Calculated properties

- triclinic In<sub>2</sub>(C<sub>2</sub>O<sub>4</sub>)(SeO<sub>3</sub>)<sub>2</sub>·4H<sub>2</sub>O(010) in P-1, #2, H termination above O, from the bulk band edges: r2SCAN+rVV10 ionization energy 6.84 eV
- pyrite-type GeN<sub>2</sub>(100) in Pa-3, #205, N termination above Ge: r²SCAN filled surface states above valence top 0.46 eV, empty surface states below conduction bottom 0.90 eV, tensile surface stress averaged over directions 3.4 N/m